{"compound": "gas-phase insertion TaH3Cp2 + SiHCl → TaH2(SiH2Cl)Cp2", "method": "PW6B95-D3(BJ)//ωB97X-D3(BJ)", "remark": "the same calculation in ωB97M-V missed its lab check on transition metals' reaction enthalpies", "molar reaction enthalpy ΔrH at T = 298 K [kJ mol⁻¹]": -268.6}
{"compound": "low-density non-crystalline InGaZnO4 (mass density 4.75 g/cm³)", "system": "H atom (neighbours In at 1.88 Å (which has 4 O), In at 1.97 Å (4 O); nearest O at 2.73 and 2.85 Å) at an O vacancy holding one H (charge 0; as H on metal; the missing O was bonded to 3 In; nearest metals In at 2.3 Å, In at 2.3 Å, In at 3.0 Å, Zn at 3.2 Å and Ga at 3.2 Å)", "method": "LAK on r2SCAN geometries", "remark": "not checked against measurements; a learned potential made the glass; this form is never the stable one in HSE06", "one-third of the trace of the ¹H hyperfine tensor [MHz]": 64, "smallest-magnitude eigenvalue of the ¹H hyperfine matrix [MHz]": 62.4, "principal ¹H hyperfine coupling constant of intermediate magnitude [MHz]": 62.7, "largest-magnitude eigenvalue of the ¹H hyperfine matrix [MHz]": 67.0}
{"compound": "clean (111) surface of copper", "system": "Zr atom (bonded to 4 N, and to Cu of the surface) of intact adsorbed Zr(NMe2)4, surface concentration Γ = 0.67 nm⁻²", "method": "r2SCAN+rVV10", "shortest Zr-N bond distance [Å]": 2.05, "longest Zr–N bond length [Å]": 2.16, "d(Zr–Cu_surf) [Å]": 3.04, "height z (z = 0 at the top heavy atom of the adsorbate-free surface) [Å]": 2.8}
{"compound": "Ta diffusion along the Σ7 (21-30)[0001] symmetric tilt grain boundary in hcp Ru", "method": "RPBE", "remark": "the same calculation in r2SCAN missed its lab check", "segregation energy, E_seg, with respect to the most stable bulk site in Ru (negative for attraction) [eV]": -0.97}
{"compound": "HfO2 + 9.38 at.% Al + 9.38 at.% V (cation basis), orthorhombic Pbca, antipolar", "system": "fully relaxed, single Hf26Al3V3O64 SQS", "method": "DFT (LDA)", "remark": "not checked against measurements", "shortest pseudocubic lattice parameter [Å]": 4.896, "median of the three pseudocubic lattice parameters [Å]": 4.977, "max(apc, bpc, cpc) [Å]": 5.126}
{"compound": "rutile SnO2", "space_group": "P42/mnm", "system": "mercury dopant on a tin site, charge +1, spin 1/2, about C2h symmetry, nucleus: Sn with 6 O at 2.03 to 2.07 Å, 2.04 Å from the atom with the most spin, mean of 2 alike", "method": "DD-PBE0 on HSE06 geometries", "N↑ − N↓ in the atom's Voronoi cell [electrons]": -0.001}
{"compound": "Si0.5Ge0.5(100)-(2×1), with one H on each dimer atom", "system": "etch step (*Si)2(*SiH)Ge(OH) + H2O(g) + H2O(g) → (*Si)2Ge(OH)2 + *SiH2 + H2O(g) (H2O breaking the Ge-Si dimer bond, with a second H2O as the proton's relay), at the Ge that starts bonded to O at 1.81, Si at 2.40, Si at 2.41 and Si at 2.46 Å, whose 2.46 Å bond breaks, 1.22 nm² cell", "method": "transition-state theory on rev-vdW-DF2//r2SCAN+rVV10", "remark": "r2SCAN+rVV10 missed its lab check on barriers; a lower path may exist; one random arrangement of the alloy; the saddle may be that of another motion", "common logarithm of the rate coefficient in s⁻¹ for crossing the barrier from the adsorbed state at 25 °C": -11.6, "common logarithm of the rate coefficient in s⁻¹ for crossing the barrier from the adsorbed state at 250 °C": -1.4, "common logarithm of the rate coefficient in s⁻¹ for crossing the barrier from the adsorbed state at 600 °C": 3.9}
{"compound": "an O vacancy near the interface of HfO2/SiO2 on Si0.5Ge0.5(001) strained to Si", "system": "0.3 Å into the Si0.5Ge0.5 from interface 1, the upper (001) face of Si0.5Ge0.5 against SiO2, total charge +1, reaction: Si-H-Si → Si-Si + H on a nearby anion", "method": "HSE06 + transition-state theory with a kT/h prefactor", "remark": "one path at one site in one model; the products have a lower arrangement; not checked against measurements", "log10 of the ZPE-corrected reverse rate constant in s⁻¹ at 125 °C": -3.1, "log10 of the ZPE-corrected reverse rate constant in s⁻¹ at 400 °C": 3.7}
{"compound": "rhombohedral perovskite LaAlO3", "system": "nitrogen–vacancy complex (N_O–V_La), lowest formation energy configuration for each q", "method": "DFT-HSE06", "remark": "rough, as the host's stress is far from linear; the supercell may bias an open shell's anisotropy; its two charges lie on unlike sites or axes; not checked against measurements", "Fermi level above EV at which the stable charge state changes between +1 and -3, for a hydrostatic volume change of -1.5% [eV]": 2.021, "Fermi level above EV at which the stable charge state changes between +1 and -3, for a hydrostatic volume change of +1.5% [eV]": 2.024, "(+1/-3) charge transition level above the VBM at +2% biaxial strain in the (001) plane [eV]": 1.957, "ε(+1/-3) − E_VBM for the lowest-energy orientation under [100] uniaxial stress at -1% strain [eV]": 1.945}
{"compound": "shorted metal-ferroelectric-metal structure of Pca2_1 Hf0.5Zr0.5O2(001) with N-terminated TiN(111) as top and bottom electrodes", "system": "8 cation planes thick, ordered alloy, rock-salt TiN strained to fit the film, abrupt single-domain model, polarization counted from cubic fluorite, at the interface that the polarization points toward", "method": "r2SCAN+rVV10", "remark": "not checked against measurements; an electrode reconstructed; the film reconstructed here", "film–electrode spacing, measured from the outermost cations to the first electrode plane [Å]": 2.14, "out-of-plane buckling of the electrode's atomic layer adjacent to the film [Å]": 0.13, "Bader charge per unit area of the electrode half nearer the interface [e/nm²]": -3.41, "mean Bader charge q_Bader of the film's outermost O [e]": -1.26, "maximum vertical offset Δz of the film's O from its outermost cations (positive toward the electrode) [Å]": 0.53}
{"compound": "SnF4(001)", "system": "reaction Sn* + 4 F* + 3 SiH4(g) → Sn vacancy + SnH3F(g) + 3 SiH3F(g) at a top Sn atom (originally bonded to 6 F), 1.65 nm² cell", "method": "r2SCAN+rVV10", "remark": "this method missed its lab check on which materials etch", "total reaction energy per atom removed [eV]": 2.19}
{"compound": "substrate-free Hf0.5Zr0.5O2 film with a thickness of 8 cation layers, cut parallel to the (101) plane of the polar Pca21 crystal", "system": "polar axis along c, alternating Hf and Zr planes, 3 H2O adsorbed per 37 Å² surface cell on each side", "method": "r2SCAN+rVV10", "remark": "not checked against measurements; it may have no barrier to the lower form; only metastable", "Δd_7,8/d_bulk (cation layers counted from the positive-polarization face) [%]": 2.7}
{"compound": "reaction Co(iPr-amd)2* → Co(CH3CH(CH3)NC(CH3)NC(CH3)CH3)(iPr-amd)* + H* on Co/Si-terminated CoSi(100) precovered with 2.6 CH3 per nm²", "system": "1.56 nm² cell, iPr-amd: N,N'-diisopropylacetamidinate", "method": "RPBE//rev-vdW-DF2", "remark": "a bond is so stretched that an adsorbate may be little more than its pieces; the barrier may be far too high, as the path may not begin at the reactant's lowest pose; may be bound too weakly, as this method favours another spin; the reactant is unbound in this method, so this means little", "energy barrier for the surface reaction from the adsorbed initial state [eV]": 0.72}
{"compound": "SiC", "space_group": "P63mc", "system": "substitutional P on the C site at the Si core of the vacancy Frank partial, 4H, 1/4[0001] Burgers vector, ⟨11-20⟩ line, (0001) fault, lowest core configuration found, one defect per 12.3 Å of dislocation line", "method": "HSE06 on r2SCAN geometries", "remark": "the same calculation in r2SCAN missed its lab check in Si", "binding energy to the dislocation in charge state +1 (positive = attractive) [eV]": 2.17}
{"compound": "gaseous AlMe2(nBu)", "system": "name: butyldimethylaluminium", "method": "G0W0@ωB97X-D3(BJ)//ωB97X-D3(BJ)", "remark": "not checked against measurements", "binding energy of the occupied level numbered 2 from the HOMO, degenerate sets counted once [eV]": 9.9, "binding energy of the occupied level numbered 3 from the HOMO, degenerate sets counted once [eV]": 11.8, "binding energy of the occupied level numbered 4 from the HOMO, degenerate sets counted once [eV]": 12.1, "binding energy of the occupied level numbered 5 from the HOMO, degenerate sets counted once [eV]": 12.9, "binding energy of the occupied level numbered 6 from the HOMO, degenerate sets counted once [eV]": 13.1, "binding energy of the occupied level numbered 7 from the HOMO, degenerate sets counted once [eV]": 13.5}
{"compound": "ferroelectric LiNbO3", "space_group": "R3c", "system": "hafnium dopant on a niobium site", "method": "DFT-r2SCAN", "remark": "this charge state isn't settled", "net atomic charge of Hf from Bader analysis, defect charge state +3 [e]": 2.67}
{"compound": "zinc blende AlN co-doped with 12.5% Sr and 12.5% Hf on the cation sites", "system": "fully relaxed, single Al36Sr6Hf6N48 SQS", "method": "DFT (LDA)", "remark": "the same calculation in HSE06 missed its lab check", "calculated band gap (counting any defect levels) [eV]": 1.57}
{"compound": "MoSi2(110) surface step CH4(a) → CH3(a) + H(a) (tetragonal phase, Mo/Si-terminated)", "method": "r2SCAN+rVV10//rev-vdW-DF2", "remark": "the same calculation in rev-vdW-DF2 missed its lab check", "energy barrier for the surface reaction from the adsorbed initial state [eV]": 1.01, "ETS − E(gas-phase reactant) [eV]": 0.73}
{"compound": "Mo", "space_group": "Im-3m", "system": "ordered alloy with Zr substituting for 1 of 16 Mo atoms, Mo15Zr (Pm-3m), neutral cell, [100] uniaxial tension with lateral and shear stresses relaxed", "method": "DFT-r2SCAN", "transverse strain perpendicular to the loading direction and to [010] at 12.5% tensile strain [%]": -3.2, "transverse strain perpendicular to the loading direction and to [010] at 15% tensile strain [%]": -4.1, "transverse strain perpendicular to the loading direction and to [010] at 17.5% tensile strain [%]": -5.0}
{"compound": "(101) surface of α-cristobalite SiO2 with 4.9 Q³ silanols/nm²", "system": "band of the Si-O stretch of OH bonded to Si (mixed with the motion of the slab's own bonds; the lower in wavenumber of 2 such; 2 modes per cell) at the reacting site after the step O-SiMe3* + SiCl4 → O-SiCl3* + SiMe3Cl (earlier: SiMe3(NMe2) binds at O-H and loses NMe2 as HNMe2), 1.6 nm² per periodic cell", "method": "DFT-PBEsol", "remark": "not checked against measurements; the product may have lower forms", "out-of-plane IR intensity per cell [km/mol]": 100}
{"compound": "amorphous multicomponent oxide with In, Ga and Zn cations in a mole ratio of 1:3:6", "system": "O atom (neighbours Zn at 1.92 Å (which has 3 O), Zn at 1.96 Å (4 O), Zn at 2.03 Å (3 O), In at 2.35 Å (5 O); 2.66 Å from the defect) at an O vacancy (charge 0; the missing O was bonded to 1 Ga and 3 Zn; nearest metals Zn at 1.4 Å, Ga at 1.6 Å, Zn at 2.4 Å, Zn at 2.6 Å and Zn at 3.3 Å)", "method": "HSE06 on r2SCAN geometries", "remark": "such values missed their lab check; a learned potential made the glass; includes a lasting rearrangement of the glass", "NQCC C_Q for ¹⁷O [MHz]": -4.24, "η (EFG)": 0.11}
{"compound": "Si(111) surface with all other sites capped by H", "system": "band of the Ge-Cl stretch of Cl bonded to Ge (one mode per cell) at the reacting site before the step Cl* + H* → HCl(g) (at two neighbouring top atoms (Ge-Cl and Ge-H)), 1.2 nm² per periodic cell", "method": "DFT-PBEsol", "average bond length for the stretching mode [Å]": 2.201}
{"compound": "Al(N(CH3)2)3 adsorbed on Al/Ni-terminated NiAl(110) precovered with 6.1 Cl per nm²", "system": "slab cell with a surface area of 1.64 nm²", "method": "rev-vdW-DF2", "remark": "the search may have missed a lower arrangement of the layer", "total net Bader charge summed over the adsorbate atoms [e]": -0.17, "adsorption-induced work function change [eV]": -0.68, "highest harmonic vibrational frequency of the adsorbate [cm⁻¹]": 3049}
{"compound": "SiH2CH3* → SiHCH3* + H* on the Si/Ti-terminated C54-TiSi2(131) surface (lattice parameters a < b < c)", "method": "harmonic transition-state theory on RPBE//rev-vdW-DF2", "log10(kf/s⁻¹) at 200 °C": 10.2, "log10(kf/s⁻¹) at 300 °C": 10.8, "log10(kf/s⁻¹) at 400 °C": 11.2, "300 °C reverse rate constant per site at unit coverages, log10(k/s⁻¹)": 10.1}